PBE run on HfN₂Ta(11-20) (#187), film 9.1 angstroms in thickness finished: mean distance to the nearest neighbour = 2.141 Å, distance between the film's outermost nuclei = 7.629 Å, shortest distance between two atoms = 2.019 Å
PBEsol run on MoTa₆(001) (#12), film 21.7 angstroms in thickness finished: mean distance to the nearest neighbour = 2.754 Å, distance between the film's outermost nuclei = 20.35 Å, shortest distance between two atoms = 2.676 Å
PBE run on InAl2PAs2 (Imm2), (100) surface, 8.2 Å film finished: mean distance to the nearest neighbour = 2.449 Å, distance between the film's outermost nuclei = 6.725 Å, shortest distance between two atoms = 2.350 Å
PBE run on PdNiZn2 (Pmmm), (110) surface, 8.6 Å film finished: mean distance to the nearest neighbour = 2.529 Å, distance between the film's outermost nuclei = 6.804 Å, shortest distance between two atoms = 2.445 Å
PBEsol run on AuInTe₂(11-20) (#160), film 9.1 angstroms in thickness finished: mean distance to the nearest neighbour = 2.717 Å, distance between the film's outermost nuclei = 7.810 Å, shortest distance between two atoms = 2.629 Å
PBE run on Al2CS (R3m), (11-20) surface, 5.2 Å film finished: mean distance to the nearest neighbour = 2.005 Å, distance between the film's outermost nuclei = 3.820 Å, shortest distance between two atoms = 1.857 Å
PBEsol run on AlMoNb(11-20) (#156), film 4.5 angstroms in thickness finished: mean distance to the nearest neighbour = 2.520 Å, distance between the film's outermost nuclei = 2.258 Å, shortest distance between two atoms = 2.417 Å
PBE run on ordered AlP₀.₄As₀.₆(11-20) (#160), film 4.0 angstroms in thickness finished: mean distance to the nearest neighbour = 2.361 Å, distance between the film's outermost nuclei = 2.576 Å, shortest distance between two atoms = 2.302 Å
PBEsol run on AlBN2 (R3m), (11-20) surface, 8.5 Å film finished: mean distance to the nearest neighbour = 1.595 Å, distance between the film's outermost nuclei = 7.425 Å, shortest distance between two atoms = 1.460 Å
PBEsol run on Fe₃Sn(0001) (#194), film 8.5 angstroms in thickness finished: mean distance to the nearest neighbour = 2.498 Å, distance between the film's outermost nuclei = 6.964 Å, shortest distance between two atoms = 2.436 Å
PBE+D3(BJ) run on AsIMo (#160), two-dimensional crystal, 5 layers thick finished: mean distance to the nearest neighbour = 2.625 Å, height between the outermost atoms = 29.08 Å, mean spacing of the layers = 6.370 Å
r2SCAN run on ordered In₀.₅Ga₀.₅P(11-20) (#156), film 4.0 angstroms in thickness finished: mean distance to the nearest neighbour = 2.338 Å, distance between the film's outermost nuclei = 2.600 Å, shortest distance between two atoms = 2.286 Å
PBE+D3(BJ) run on As₂Br₂PtTa (#6), two-dimensional crystal, layer number N = 1 finished: mean distance to the nearest neighbour = 2.592 Å, height between the outermost atoms = 4.366 Å, lattice constant a = 3.466 Å, lattice constant b = 5.797 Å
PBE+D3(BJ) run on HfSe₂SnTe₂ (#6), two-dimensional crystal, 2 layers thick finished: mean distance to the nearest neighbour = 2.745 Å, height between the outermost atoms = 9.950 Å, mean spacing of the layers = 6.524 Å
PBEsol run on IrPtSi₂(100) (#31), film 5.3 angstroms in thickness finished: mean distance to the nearest neighbour = 2.355 Å, distance between the film's outermost nuclei = 3.410 Å, shortest distance between two atoms = 2.325 Å
PBE run on WMoSi4 (C2/m), (110) surface, 6.0 Å film finished: mean distance to the nearest neighbour = 2.537 Å, distance between the film's outermost nuclei = 4.656 Å, shortest distance between two atoms = 2.520 Å
PBEsol run on platinum(001), film 7.8 angstroms in thickness finished: mean distance to the nearest neighbour = 2.728 Å, distance between the film's outermost nuclei = 5.730 Å, shortest distance between two atoms = 2.728 Å
PBE run on matlockite-type BaClF(100), film 8.9 angstroms in thickness finished: mean distance to the nearest neighbour = 2.762 Å, distance between the film's outermost nuclei = 6.691 Å, shortest distance between two atoms = 2.542 Å
r2SCAN run on Ga₃Ti(111) (#221), film 6.8 angstroms in thickness finished: mean distance to the nearest neighbour = 2.728 Å, distance between the film's outermost nuclei = 4.995 Å, shortest distance between two atoms = 2.639 Å
PBE run on cadmium telluride(110), film 9.3 angstroms in thickness finished: mean distance to the nearest neighbour = 2.816 Å, distance between the film's outermost nuclei = 7.503 Å, shortest distance between two atoms = 2.810 Å
r2SCAN run on Pb₃S₅Sn₂(010) (#12), film 5.8 angstroms in thickness finished: mean distance to the nearest neighbour = 2.603 Å, distance between the film's outermost nuclei = 2.921 Å, shortest distance between two atoms = 2.540 Å
PBE+D3(BJ) run on alpha-tin monoxide, two-dimensional crystal, 4 layers thick finished: mean distance to the nearest neighbour = 2.243 Å, height between the outermost atoms = 16.69 Å, mean spacing of the layers = 4.782 Å
r2SCAN run on ordered CdI₀.₇₅Br₀.₇₅Cl₀.₅, two-dimensional crystal finished: mean distance to the nearest neighbour = 2.795 Å, height between the outermost atoms = 3.620 Å, lattice constant a = 8.111 Å, lattice constant b = 8.130 Å, mean distance from I to its 3 nearest neighbours = 2.966 Å, mean distance from Br to its 3 nearest neighbours = 2.810 Å
r2SCAN run on NbVCO (R3m), (11-20) surface, 4.6 Å film finished: mean distance to the nearest neighbour = 2.002 Å, distance between the film's outermost nuclei = 3.212 Å, shortest distance between two atoms = 1.941 Å